| Formula | Space group | Case | Functional | Remark | Surface energy γ [J/m²] |
|---|---|---|---|---|---|
| rhombohedral Hf₄OsIrPd₂Sn₂AsTe | R3m, no. 160 | (101̄4) surface plane | r2SCAN | may be polar | 1.7 |